Simulation summary

La:HfO₂ in the antipolar Pbca phase, 6.25 cation% La, with compensating V_O on 1.56% of O sites, clamped to the polar phase's (111) plane at -3% biaxial strain, in its own lowest orientation, one quasi-random Hf30La2O63 cell
functional: PBEsol
remark: not checked against measurements
total energy relative to the ferroelectric orthorhombic (Pca2_1) film: -1.6 meV per formula unit

antipolar orthorhombic (Pbca) ZrO2 with Y on 12.5% of the cation sites and compensating vacancies on 3.12% of the O sites, clamped to the polar phase's (001) plane at 0% biaxial strain, in its own lowest orientation, one quasi-random Zr28Y4O62 cell
functional: r2SCAN
remark: not checked against measurements; a more distorted form of the stress-free polar phase is lower
total energy relative to the ferroelectric orthorhombic (Pca2_1) film: -14.0 meV per formula unit